First-principles data

CsAlO<sub>2</sub> in Fd-3m
functional: r²SCAN+rVV10
magnetic moment: 0.00 μB/atom

Na2AgZrO4 in C2/m
functional: r2SCAN meta-GGA
remark: the magnetic order is undecided
magnetic moment: 0.12 μB/atom

P2OSI6 in P1
functional: optB86b-vdW
magnetic moment: 0.00 μB/atom

Fe<sub>2</sub>VO<sub>4</sub> in Imma
functional: r²SCAN+U+rVV10
magnetic moment: 0.14 μB/atom
expt.: Fe2VO4 (spinel, Fd-3m): saturation moment per atom = 0.103 μB (4.2 K)